DFT results

When the (11$\bar{2}$0) face of Cd$_{2}$AsCl (space group P3m1) (d$_{slab}$ = 6.8 Å) is calculated with DFT (PBE), the ⟨d$_{NN}$⟩ is 2.594 Å, the film thickness (nucleus to nucleus) is 5.157 Å and the min. internuclear distance is 2.543 Å.

We ran DFT (PBE) on Laves phase CsBi$_{2}$ and found that its lattice parameter along the a axis is 9.822 Å. Measurements on CsBi2 (Fd-3m) find a = 9.76 Å (C15 Cu2Mg type).

We ran DFT (r2SCAN) on Al$_{4}$As$_{3}$P (space group Cm) (remark: doubtful: it includes the strain energy of another functional's geometry) and found that its E$_{form}$ is -0.65 eV per atom.

When a Ta substitutional on Sn in ilmenite MgSnO$_{3}$ (1 out of 8) is calculated with r²SCAN+rVV10 (remark: doubtful: it includes the strain energy of another functional's geometry), the energy of substitution is -2.00 eV.

When Pt$_{3}$PdGeSi$_{3}$ (space group Pm) (+1.5% biaxial strain in the (100) plane, indexed on the ordered cell) is calculated with LAK, the density of states within about 0.4 eV of the Fermi energy is 0.254 states/eV per atom.

When Al$_{5}$GaN$_{4}$AsP (space group P3) is calculated with DFT (LDA), the average volume per atom is 13.5 A^3/atom.

When an ultrathin sheet of ZrTiSn$_{2}$Se$_{8}$ (space group P2/m) (number of layers: 2) is calculated with WC+SOC, the WF is 5.73 eV.

We ran PBE0@PBE on the (010) face of Ta$_{2}$O$_{5}$ (space group Pmmn) (d$_{slab}$ = 6.5 Å) and found that its theoretical VBM–CBM gap is 4.46 eV. Experimentally, bulk Ta2O5 (phase not stated) has a band gap of 3.9 eV.